Simulation summary

Compound & Space group & Theory & Remark & Result \\
\hline
CaInCl$_{3}$ & R3m & TASK & doubtful & hole mass (harmonic mean over directions) 3.014 m_e \\
cubic perovskite SrTaO$_{3}$ & Pm$\bar{3}$m & LDA & doubtful: it includes the strain energy of another functional's geometry & energy of formation -3.3 eV per atom \\
FeN & I4/mmm & LDA+U & - & density of states within about 0.4 eV of the Fermi level 0.459 states/eV per atom; largest spin moment on one atom 3.839 μB \\
Mn$_{3}$FeCo$_{4}$ & P4/mmm & MEAM (force field) & - & lowest optical phonon at the zone centre (negative if imaginary) 100.2 cm⁻¹ \\